Calculated properties

Within LDA, CuInC4N4 (P-43m) (remark: doubtful) is found to have a hole mass (harmonic mean over directions) of 7.274 m_e.
Within PBEsol, Al5PSb4 (R3m) (remark: doubtful: the gap is so narrow that the bands may be inverted) is found to have a hole mass (harmonic mean over directions) of 0.192 m_e.
Within PBEsol, K2CdSnCl6 (R3) is found to have a hole mass (harmonic mean over directions) of 0.839 m_e, a shear modulus (Hill average) of 8.00 GPa, a Young's modulus (Hill average) of 21.95 GPa, an elastic constant C11 of 44.85 GPa and an elastic constant C12 of 28.72 GPa.
AsSe2 (C2) was studied in LDA, where its hole mass (harmonic mean over directions) equals 0.525 m_e.
Within TPSS, RbBrF (I4/mmm) is found to have a hole mass (harmonic mean over directions) of 2.346 m_e.
InGa5P2As4 (P3m1) was studied in r²SCAN, where its hole mass (harmonic mean over directions) equals 0.210 m_e.
Within HSE06, Ba2GaNbO6 (P4/mmm) (-0.8% uniaxial strain along [100]) (remark: doubtful) is found to have a hole mass (harmonic mean over directions) of 1.424 m_e.
SrK6F8 (R-3) was studied in LDA (remark: doubtful), where its hole mass (harmonic mean over directions) equals 5.057 m_e.
Mg4TiSnO8 (P-1) (-1.5% biaxial strain in the (001) plane) was studied in PBEsol (remark: doubtful), where its hole mass (harmonic mean over directions) equals 2.124 m_e.
the indium gold oxide InAu3O6 (P-1) was studied in SCAN+rVV10, where its hole mass (harmonic mean over directions) equals 1.681 m_e.
Within r²SCAN, HgZn4SSe4 (R3m) is found to have a hole mass (harmonic mean over directions) of 0.313 m_e.
Within r2SCAN+D3(BJ), niobium pentoxide (P-1) (P = 12 GPa) is found to have a hole mass (harmonic mean over directions) of 1.082 m_e.
Within r²SCAN, Ca2ZrSnS6 (P21/c) (+1.6% biaxial strain in the (001) plane) is found to have a hole mass (harmonic mean over directions) of 0.601 m_e, an energy relative to the unstrained cell of 4.827 meV/atom and a mean in-plane stress, positive in tension of 2.190 GPa.
Within LAK, Be4Mg2SeTe5 (Cm) (remark: doubtful) is found to have a hole mass (harmonic mean over directions) of 0.404 m_e.
Within r²SCAN, InAl4N2P3 (R3m) (remark: doubtful: the gap is so narrow that the bands may be inverted) is found to have a hole mass (harmonic mean over directions) of 0.326 m_e.
Within optB88-vdW+U, Au2HgSiSSe3 (Cm) (remark: doubtful) is found to have a hole mass (harmonic mean over directions) of 0.462 m_e.
Within r2SCAN+D3(BJ), C6Al2Cl10N2S4 (P-1) (uniaxial strain ∥ [001]: -2%) (remark: doubtful) is found to have a hole mass (harmonic mean over directions) of 2.638 m_e.
Within r2SCAN+D3(BJ), C7H6N4O (P-1) (remark: doubtful) is found to have a hole mass (harmonic mean over directions) of 4.864 m_e.
Ba4SSe3 (R-3m) was studied in LDA, where its hole mass (harmonic mean over directions) equals 0.486 m_e.
BaAsO3 (Fm-3m) was studied in AM05 (remark: doubtful), where its hole mass (harmonic mean over directions) equals 0.665 m_e.
Mg2HgC3N6 (C2/m) was studied in mTASK, where its hole mass (harmonic mean over directions) equals 0.868 m_e.
Within PBEsol, the barium aluminum oxide Ba3Al2O6 (I4/mmm) is found to have a hole mass (harmonic mean over directions) of 1.116 m_e and a median energy of the optical transitions of 9.086 eV.
AlPO4 (P6422) (+2% biaxial strain in the (0001) plane, other dimensions held) was studied in PBEsol (remark: doubtful), where its hole mass (harmonic mean over directions) equals 2.922 m_e.
Within r²SCAN, the yttrium tantalum oxide Y3TaO7 (Cmcm) (+6.75% shear, axes [001] and [100]) is found to have a hole mass (harmonic mean over directions) of 1.873 m_e, an energy relative to the unstrained cell of 19.28 meV/atom and a shear stress of 6.924 GPa.
Cd3MgS2Te2 (Pmm2) (-1.6% (100) biaxial strain) was studied in r²SCAN, where its hole mass (harmonic mean over directions) equals 0.340 m_e, its energy relative to the unstrained cell equals 3.729 meV/atom and its mean in-plane stress, positive in tension equals -1.160 GPa.
Within r²SCAN, CdZn3Se3Te (R3m) is found to have a hole mass (harmonic mean over directions) of 0.277 m_e.
Within r²SCAN, Ba2GeS3 (C2/c) (remark: doubtful) is found to have a hole mass (harmonic mean over directions) of 1.752 m_e.
Within r²SCAN, RbCrSe2O8 (P-3) (remark: doubtful) is found to have a hole mass (harmonic mean over directions) of 8.623 m_e.
the tungsten molybdenum oxide WMoO6 (R3m) ((0001) biaxial strain, ε∥ = -1.5%, ε⊥ = 0) was studied in PBEsol (remark: doubtful), where its hole mass (harmonic mean over directions) equals 1.666 m_e.
Within LAK, Rb2Ga2As2O (C2/m) (remark: doubtful) is found to have a hole mass (harmonic mean over directions) of 0.588 m_e.
Within PBEsol, a two-dimensional crystal of hafnium disulfide is found to have a hole mass (harmonic mean over directions) of 0.239 m_e.
Pb5HgSSe5 (R3) was studied in r²SCAN, where its hole mass (harmonic mean over directions) equals 0.319 m_e.